Computed values

We ran rev-vdW-DF2 on atomic I adsorbed on Al-terminated θ-CuAl2(001) precovered with 10.9 F per nm² (lateral cell area: 1.46 nm²) (remark: this method missed its lab check on clean surfaces; the surface itself rearranges; the layer has a lower arrangement that the search missed; the search may have missed a lower arrangement of the layer; may include a further rebuilding of the surface) and found that its adsorption energy (negative if bound) is -3.05 eV and its change in adsorption energy from the clean surface (positive if weaker) is -0.21 eV.
We ran CCSD(T)//ωB97X-D3(BJ) on Br⁻ formation from gaseous BBr3 by electron-induced ion-pair dissociation, leaving BBr2⁺ (remark: not checked against measurements) and found that its thermochemical threshold energy at 0 K is 8.05 eV.
When AlMe3 adsorbed on GaAs(100)-(2×2), ending in As dimers with one H each (coverage 0.78 × 10¹⁴ cm⁻², molecular state) is calculated with rev-vdW-DF2//r2SCAN+rVV10 (remark: not checked against measurements; counts from the monomer, though the vapour can be largely dimers), the adsorption energy (negative if bound) is -0.76 eV.
We ran r2SCAN+rVV10 on a free-standing (001) film of 2 cation layers cut from tetragonal (P42/nmc) Hf0.5Zr0.5O2 (indexed on a 3.6 × 3.6 × 5.2 Å cell, Hf and Zr in alternate planes, bare, held to its symmetry) (remark: this method missed its lab check; keeps its phase only while its symmetry is held) and found that its change from the bulk in the spacing between cation layers 1 and 2 (counted from the surface, mean of both faces) is 3.5 %.
We ran optB88-vdW//rev-vdW-DF2 on the loss of one H atom from adsorbed SiHCl3 to the Rh(211) surface, leaving SiCl3* and H* (remark: not checked against measurements) and found that its reaction energy (each species adsorbed separately) is -1.61 eV.
When disorder due to antisite defects in Ni2Si (Pnma) (LRO parameter 0.74, ordered = 1, random = 0, no phonons, orientation-averaged) is calculated with r2SCAN + Kubo-Greenwood on PBEsol geometries (remark: not checked against measurements; a cell changed shape, which a film might not allow), the residual resistivity is 81.8 μΩ cm.
When the reaction Ge-O + H2O → Ge-OH + H-O of one molecule with one Ge-O bond in amorphous GeO2 (mean over 3 typical bonds) is calculated with rev-vdW-DF2 on r2SCAN+rVV10 geometries (remark: barely checked against measurements; a learned potential made the glass; probably about 0.2 eV too low, to judge by coupled cluster on molecules; at some sites the attacked bond doesn't fully break; at some sites it includes the molecule's move from another atom, where it may react more easily), the activation barrier (from the molecule's lowest state beside the bond) is 1.33 eV.
We ran PBE0-D3(BJ) on gaseous ZnCl2(SMe2) and found that its Zn-Cl distance (centre to ligand) is 2.129 Å, its Zn-S distance (centre to ligand) is 2.427 Å, its intrinsic atomic orbital charge on the central Zn is 1.34 e and its Bader charge on the central Zn is 1.08 e.
When aqueous-phase H3O⁺-mediated hydrolysis of the Si–N linkage in hydrogen-rich nitride or polysilazane modeled as the SiH(NH2)2-NHSiH3 cluster (explicit solvation by 3 further H2O, 1 mol dm⁻³ etchant, by an associative mechanism) is calculated with LC-ωPBE-D3(BJ)/SMD//B3LYP-D4 (remark: this method missed its lab check; the change with temperature is unreliable; probably overstates the barrier, as another protonated group would leave first; another path, with a much lower barrier, may be taken instead; ωB97M-V's Si-N barriers are far below those from measured etch rates), the log10 of the Eyring rate per bond in s⁻¹ (80 °C, 1 mol/L of etchant) is 4.6 and the log10 of the Eyring rate per bond in s⁻¹ (160 °C, 1 mol/L of etchant) is 5.8.
When CH3CHNCH3 adsorbed on Al/Ir-terminated IrAl(110) is calculated with optB88-vdW//rev-vdW-DF2 (remark: the same calculation in rev-vdW-DF2 missed its lab check on binding energies), the harmonic free energy of adsorption at 10 Pa (200 °C) is 0.01 eV, the harmonic free energy of adsorption at 10 Pa (300 °C) is 0.30 eV and the harmonic free energy of adsorption at 10 Pa (400 °C) is 0.60 eV.
We ran DFT (r2SCAN) on the 11 O atoms (those within 4 Å of the defect) at interstitial H (charge -1; as H on metal; nearest metals In at 1.9 Å, In at 1.9 Å, Zn at 3.0 Å, Ga at 3.3 Å and In at 3.4 Å) in amorphous multicomponent oxide with In, Ga and Zn cations in a mole ratio of 2:2:1 (remark: not checked against measurements; a learned potential made the glass; usually not the lowest form at this charge; without the cell's charged background, about 0.2 eV higher per unit of positive charge) and found that its mean initial-state O 1s binding-energy shift (relative to the same atoms without the defect) is -0.12 eV.
When Ga_Se point defect in suspended monolayer GaSe is calculated with rev-vdW-DF2 (remark: such values missed their lab check), the transition level above valence band (0/-1) is 1.14 eV, the transition level below conduction band (0/-1) is 0.73 eV and the transition level relative to the vacuum level (0/-1) is -4.88 eV.
When ferroelectric orthorhombic (Pca2_1) Hf0.5Zr0.5O2(001) sandwiched between short-circuited Co-terminated CoSi2(001) electrodes (8 cation planes thick, ordered alloy, fluorite-type CoSi2 strained to fit the film, abrupt single-domain model, polarization counted from cubic fluorite, polarized from bottom to top, with one O vacancy in the outermost layer at the bottom interface, one per 53 Å², neutral cell) is calculated with RPBE on r2SCAN+rVV10 geometries (remark: not checked against measurements; the electrode is strained by up to 5.1%), the vacancy formation energy (relative to O2 at 0 K, uncorrected) is 3.84 eV.
When the gas-phase reaction AlH2(CH2CHCH2) → AlH(CH2CHCH2) + H is calculated with a collision-limit estimate on CCSD(T)//PBE0-D3(BJ) with Lindemann falloff (remark: not checked against measurements), the log10 of an upper bound on the rate constant in s⁻¹ (300 °C, in 100 Pa of N2) is -14.7.
When a Mo substitutional (Mo_C) in diamond (C) is calculated with DD-RSH-CAM (remark: less sure for a partly filled d or f shell; a charge may not be stable), the transition level above valence band (+2/+1) is 0.27 eV and the transition level below conduction band (+2/+1) is 5.28 eV.
We ran r2SCAN+rVV10 on a freestanding HfO2 membrane with (010) faces and 6 cation layers, derived from the monoclinic P21/c polymorph (HF coverage of 1 per 26 Å² on each side) (remark: not checked against measurements) and found that its spacing between cation layers 1 and 2 (counted from the surface, mean of both faces) is 2.593 Å, its spacing between cation layers 2 and 3 (counted from the surface, mean of both faces) is 2.599 Å and its spacing between cation layers 3 and 4 (counted from the surface, mean of both faces) is 2.588 Å.
We ran B3LYP-D4/C-PCM on the second intermediate in the aqueous cleavage of the Zr-N bond of ZrF3-NHZr(OH)3 (a cluster model of the oxidised surface of a nitride of Zr) by HF2⁻ (3 further explicit waters, etchant at 1 mol/L, a path on which the metal first binds the new group; at this point: with the bond whole and a new group other than water on the metal) and found that its Zr-N distance (bond to the leaving group) is 2.284 Å.
We ran PBE0-D3(BJ)//ωB97X-D3(BJ) on gaseous ZnMe2(NCMe) (name: (acetonitrile)dimethylzinc) (remark: not checked against measurements; the ion is at best metastable; a dipole-bound anion wouldn't show in this basis) and found that its adiabatic electron affinity is -0.03 eV.
We ran ωB97M(2)//PBE0-D3(BJ) on the gas-phase reaction AsMe2(NH2) → AsMe2 + NH2 (remark: not checked against measurements) and found that its bond dissociation enthalpy at 298 K is 297.2 kJ/mol.
We ran HSE06 on r2SCAN+rVV10 geometries on the antipolar Pbca phase of HfO2 with uncompensated oxygen vacancies at 1.56% of the oxygen sites (coherent with the polar phase's (111) plane at +2% biaxial strain, in its own energetically preferred orientation, Hf32O63 simulation cell) (remark: not checked against measurements) and found that its highest filled level relative to the polar Pca21 film's (aligned at the anions) is 0.00 eV and its lowest empty level relative to the polar Pca21 film's (aligned at the anions) is -0.06 eV.
When SiClI adsorbed on Si-terminated hexagonal MoSi2(10-11) is calculated with r2SCAN+rVV10//rev-vdW-DF2 (remark: the same calculation in rev-vdW-DF2 missed its lab check; the surface itself rearranges), the formation energy (against HCl(g), SiH4(g), HI(g) and H2(g)) is -2.80 eV.
We ran r2SCAN+rVV10//rev-vdW-DF2 on the reaction RuCp2(g) + 1/2 [Al(N(CH3)2)3]2(g) → RuAl(s) + 2 CpH(g) + 3 CH3NCH2(g) + 1/2 H2(g) (remark: this method missed its lab check, putting depositions too far uphill) and found that its electronic reaction energy is 4.57 eV, its reaction free energy with each gas at 1 bar (200 °C) is 0.84 eV, its reaction free energy with each gas at 1 bar (300 °C) is 0.16 eV and its reaction free energy with each gas at 1 bar (400 °C) is -0.52 eV.
We ran PBE0-D3(BJ) on r2SCAN+rVV10 geometries on the reaction Si-N + HF → Si-F + H-N of one molecule with one Si-N bond in silicon-rich hydrogenated amorphous silicon nitride (SiN:H) with 13% H (modelled as Si52N56H16) (at the bond with the lowest transition state found) (remark: barely checked against measurements; the glass is a bond-switching model; probably about 0.2 eV too low, to judge by coupled cluster on molecules; the molecule may have easier ways to react; the attacked bond doesn't fully break) and found that its activation barrier (from the molecule's lowest state beside the bond) is 0.45 eV.
When 3C-SiC (F-43m) with N on 6.25% of the Si sites (3.0×10²¹ cm⁻³) (periodic array of neutral dopants, at the undoped r2SCAN lattice, site symmetry 3m, no spin-orbit coupling) is calculated with DFT (r2SCAN) (remark: not checked against measurements), the magnetic moment per dopant is 1 μB, the magnetic moment on N is 0.20 μB and the magnetic moment on N's neighbors is 0.29 μB.
We ran optB88-vdW//r2SCAN+rVV10 on the reaction [C2H2N3]* + Ru(tmm)(CO)3 → [C2H2N3]Ru(tmm)(CO)2* + CO (Ru(tmm)(CO)3 = tricarbonyl(trimethylenemethane)ruthenium) at a full inhibitor layer of 1,2,4-triazole (bound by triazole + NH2* → C2H2N3* + NH3; 3.4 per nm²), less one molecule per cell, on a-Si3N4 with 4.3 NH2/nm² and 4.3 NH/nm² (slab cell with a surface area of 1.16 nm²) (remark: not checked against measurements; from a constrained structure, not a true saddle; its edge-sharing tetrahedra may be unusually reactive; one patch of a glass that a learned potential made; the slab has a lower form) and found that its transition-state energy (relative to the separated reactants) is 0.11 eV and its activation barrier (from the adsorbed state) is 1.07 eV.
We ran r2SCAN+rVV10 on the reaction Hf(hfac)3* + F* + Hhfac(g) → Hf(hfac)4* + HF(g) at the added Hf atom (originally bonded to 6 F) on HfF4(100) with one added HfF4 unit (1.52 nm² cell) (remark: not checked against measurements; a state may be metastable; crowded by its periodic images) and found that its reaction energy of the ligand's uptake is 0.20 eV.
We ran ωB97M-V//ωB97X-D3(BJ) on the breakup of the free negative ion GeF3(NH2)⁻ into GeF2(NH2)⁻ and F fragments (remark: not checked against measurements) and found that its dissociation energy at 0 K is 3.24 eV.
We ran hybrid DFT (HSE06) on oxygen vacancy (V_O) in amorphous indium gallium oxide with In:Ga = 1:2 (mean over 6 sites with 3 Ga around the O site, Fermi level at the conduction band minimum, against ½O2) (remark: a learned potential made the glass; not checked against measurements; some of its traps are shallow in r2SCAN, and may ionise in a larger cell) and found that its formation energy (charge 0) is 3.80 eV.
We ran ωB97M-V//ωB97X-D3(BJ) on the unimolecular decomposition of SO(OH)2(g) to SO2(OH)(g) and H(g) (parent molecule: sulfurous acid) (remark: not checked against measurements) and found that its bond dissociation energy at 0 K is 3.81 eV.
We ran ωB97M-V//PBE0-D3(BJ) on the gas-phase reaction SnCl2(OMe2) → SnCl2 + Me2O (remark: not checked against measurements) and found that its bond dissociation enthalpy at 298 K is 72.2 kJ/mol, its Gibbs energy of reaction at 298 K and 1 bar is 29 kJ/mol, its Gibbs energy of reaction at 500 K and 1 bar is -2 kJ/mol and its Gibbs energy of reaction at 700 K and 1 bar is -32 kJ/mol.
When the dissociative (e,2e) reaction of gas-phase SnCl(OH)2 leading to neutral Sn(OH)2 and the Cl⁺ ion is calculated with ωB97M-V//ωB97X-D3(BJ) (remark: not checked against measurements), the thermochemical threshold energy at 0 K is 14.80 eV.
We ran a collision-limit estimate on ωB97M-V//PBE0-D3(BJ) on the gas-phase reaction GeH2I2 → GeHI2 + H (remark: not checked against measurements) and found that its log10 of an upper bound on the high-pressure rate constant in s⁻¹ (200 °C) is -17.8, its log10 of an upper bound on the high-pressure rate constant in s⁻¹ (300 °C) is -11.7 and its log10 of an upper bound on the high-pressure rate constant in s⁻¹ (400 °C) is -7.4.